Within r2SCAN, the Si_In defect in Y₆In₂O [Fm-3m] (1 in 8) is found to have a D(E) averaged from about 0.4 eV below to about 0.4 eV above E_F of 0.894 states/eV per atom.

Y5Ge3 [Fmmm] was studied in PBEsol, where its D(E) averaged from about 0.4 eV below to about 0.4 eV above E_F equals 1.044 states/eV per atom.

The Si_Al defect in Zr₅AlSn₃ [P6₃/mcm] (1 in 4) was studied in SG4, where its D(E) averaged from about 0.4 eV below to about 0.4 eV above E_F equals 0.635 states/eV per atom.

Ir₇In [Fm-3m] was studied in LAK, where its D(E) averaged from about 0.4 eV below to about 0.4 eV above E_F equals 0.727 states/eV per atom.

Zr6AlO [R-3] was studied in BEEF-vdW, where its D(E) averaged from about 0.4 eV below to about 0.4 eV above E_F equals 0.950 states/eV per atom.

Mn substituting for Ni in MgScNi4 [F-43m] (1 in 16) was studied in PBEsol, where its D(E) averaged from about 0.4 eV below to about 0.4 eV above E_F equals 0.778 states/eV per atom, its spin polarization near the Fermi level equals -2.58 %, its M_tot per cell equals 3.661 μ_B and its largest local magnetic moment (spin contribution) equals 2.650 μ_B.

Within vdW-DF3-opt1, Zn₃Al [P4/mmm] is found to have a D(E) averaged from about 0.4 eV below to about 0.4 eV above E_F of 0.312 states/eV per atom.

A neutral W-on-Zr antisite in Zr2WMo3 [R-3m] (24-atom cell) was studied in HSE06, where its D(E) averaged from about 0.4 eV below to about 0.4 eV above E_F equals 0.396 states/eV per atom.

The In_Pd defect in CaPt₃PdB [P6/mmm] (1 in 6) was studied in r2SCAN+SOC, where its D(E) averaged from about 0.4 eV below to about 0.4 eV above E_F equals 0.357 states/eV per atom.

The neutral V_La defect (12-fold site) in La₅Ag₂Sb [I4/mcm] (32-atom cell) was studied in HSE06, where its D(E) averaged from about 0.4 eV below to about 0.4 eV above E_F equals 0.950 states/eV per atom.

Within r2SCAN+SOC, a neutral Mo vacancy in TiMoAlN [P-3m1] (32-atom cell) is found to have a D(E) averaged from about 0.4 eV below to about 0.4 eV above E_F of 0.411 states/eV per atom.

MgSn2 [R32] was studied in rev-vdW-DF2 (remark: doubtful), where its D(E) averaged from about 0.4 eV below to about 0.4 eV above E_F equals 0.441 states/eV per atom.

The Sr_Mg defect in MgW₂O₆ [Pmn2₁] (1 in 4) was studied in PBEsol (remark: doubtful: this method may have relaxed the cell to another structure than the given one), where its D(E) averaged from about 0.4 eV below to about 0.4 eV above E_F equals 0.288 states/eV per atom.

Within r2SCAN+SOC, the neutral V_Ni defect in Mo₃Ni [Pm-3n] (32-atom cell) is found to have a D(E) averaged from about 0.4 eV below to about 0.4 eV above E_F of 1.033 states/eV per atom.

The neutral V_La defect (13-fold site) in La₉Co₂Sn₃ [P-3m1] (28-atom cell) was studied in r2SCAN+rVV10, where its D(E) averaged from about 0.4 eV below to about 0.4 eV above E_F equals 0.745 states/eV per atom.

Y substituting for U in USi3 [Pm-3m] (1 in 8) was studied in PBEsol, where its D(E) averaged from about 0.4 eV below to about 0.4 eV above E_F equals 0.803 states/eV per atom.